1. intermetallic Mg5In6Ga (Immm), Cd_Mg (site 3 of 3), 6.67% Cd substitution: DFT (PBEsol) density of states within about 0.4 eV of the Fermi level 0.397 states/eV per atom
2. La5B2N4O2 (P-1), V_O^{0}, periodic cell with 26 atoms: DFT (r2SCAN) mean outward shift of the defect site's first shell of neighbours 0.052 Å, largest shift of a host atom 0.084 Å
3. TiS3 (P21/m): HSE06+D3 mean distance from S to its nearest neighbour 2.155 Å
4. intermetallic Ru2NiCu (P4/mmm): DFT (PBEsol) elastic constant C13 215.0 GPa, elastic constant C33 303.7 GPa, elastic constant C44 157.0 GPa, Poisson's ratio (Hill average) 0.340, longitudinal speed of sound in a polycrystal 5.923 km/s, transverse speed of sound in a polycrystal 2.917 km/s
5. strontium iron cobalt silicide (SrFeCoSi2), film with its surfaces parallel to the (100) planes, approximately 12 Å thick, with Eu on the outermost Sr sites: DFT (PBEsol) magnetic moment 0.6 μB per atom
6. intermetallic Mn2Fe2PtNi11 (P2/m), Ru_Fe, 1 of 4 replaced: DFT (r2SCAN) substitution energy 1.0 eV
7. Ta5Nb2 (I4/mmm): DFT (r2SCAN) density of states within about 0.2 eV of the Fermi level 1.321 states/eV per atom
8. Ba8Mg (I4/mmm): rev-vdW-DF2 calculated band gap 0.0 eV
9. barium niobium sulfide (Ba3Nb2S7) (I4/mmm), V_Ba^{0} (12-fold site), periodic cell with 24 atoms: r²SCAN+SOC (remark: doubtful: the average over energy may be far from the value at the Fermi level itself, and can even change the other way) density of states within about 0.4 eV of the Fermi level 0.236 states/eV per atom
10. beryllium gallium aluminum selenide (BeGaAlSe4) (I-4), Pb_Al, 1 of 8 replaced: hybrid DFT (HSE06) (remark: doubtful) net spin moment of the cell 1 μB
11. cubic Rb3Bi: DFT (PBEsol) volume 44 Å³ per atom
12. ZrSSe (Pmn2_1): HSE06+D3 calculated band gap 1.4 eV; vs measured: ZrSSe (P-3m1): band gap 1.46 eV (single crystal, n-type, approximate)
13. In7PAsSb5 (P1), V_Sb^{0} (site 3 of 5), relative to the pure elements, supercell of 28 atoms: AM05 (remark: doubtful: it includes the strain energy of another functional's geometry) formation energy 2.2 eV
14. FeCoPt (Imm2), (100) surface, 5.3 Å film: DFT (PBEsol) density of states within about 0.2 eV of the Fermi level 1.096 states/eV per atom, spin polarisation near the Fermi level -62.89 %, largest spin moment on one atom 3.026 μB
15. Cd2ZnS2Te (Imm2), (010) slab, 8.4 Å thick: DFT (PBEsol) electron affinity 4.2 eV
16. Ti4SnPN2 (P-6m2), Zr substituting for Ti (site 2 of 2), 1 in 16: hybrid DFT (HSE06) density of states within about 0.4 eV of the Fermi level 0.405 states/eV per atom
17. intermetallic CaAgGa4 (C2/m): PET-OMAD-S (machine-learned potential) lowest optical phonon at the zone centre (negative if imaginary) 38.18 cm⁻¹
18. A15 Ti3Ir (Pm-3n), Ga_Ti, 1 of 24 replaced: DFT (PBEsol) density of states within about 0.4 eV of the Fermi level 1.228 states/eV per atom
19. InGaNAs (Cm), C_N (next to 1 Ga and 3 In), 1 of 8 replaced: hybrid DFT (HSE06) density of states within about 0.4 eV of the Fermi level 0.119 states/eV per atom
20. intermetallic Ba4InGa3Bi4 (P3m1): DFT (LDA) (remark: doubtful: it includes the strain energy of another functional's geometry) energy of mixing from BaGaBi and BaInBi in the P3m1 structure 3.471 meV/atom
21. Zr2TaSi2 (P4/mbm): SevenNet-l3i5 (machine-learned potential) volume 18 Å³ per atom
22. La4AsTe3 (R-3m): DFT (r2SCAN) density of states within about 0.4 eV of the Fermi level 0.552 states/eV per atom
23. monoclinic BaBiO3 (C2/m), C_O (3-fold site), 16.7% C substitution: WC density of states within about 0.4 eV of the Fermi level 0.374 states/eV per atom
24. intermetallic V4Mo3 (R-3m), (0001) slab, 6.2 Å thick: DFT (PBEsol) work function 3.9 eV
25. intermetallic TaPt (Pmma), (001) slab, 19.9 Å thick: MVS work function 3.9 eV
26. barium titanium molybdenum oxide (Ba3Ti2MoO9) (P-3m1), V_Ba^{0} (site 1 of 2), periodic cell with 30 atoms: mBEEF density of states within about 0.4 eV of the Fermi level 0.253 states/eV per atom
27. intermetallic LaPdPb (P-62m), (10-10) slab, 13.4 Å thick: vdW-DF3-opt2 density of states within about 0.2 eV of the Fermi level 0.582 states/eV per atom
28. intermetallic CaPt2Ga2 (P4/nmm), (100) slab, 8.2 Å thick: HISS+SOC (remark: doubtful: it includes the strain energy of another functional's geometry) surface energy 1.2 J/m²
29. intermetallic ScZr2In3 (Cmmm), (100) slab, 4.4 Å thick: hybrid DFT (HSE06) (remark: doubtful: it includes the strain energy of another functional's geometry) surface energy 1.3 J/m²
30. intermetallic V6Cr5Al (Immm): AM05 (remark: doubtful: it includes the strain energy of another functional's geometry) formation energy -0.1 eV per atom
31. Hf15TiZn4Ge4C8 (P3m1): DFT (r2SCAN) density of states within about 0.4 eV of the Fermi level 0.391 states/eV per atom
32. francium silver sulfide (FrAgS) (Cmcm): TASK hole mass (harmonic mean over directions) 1.273 m_e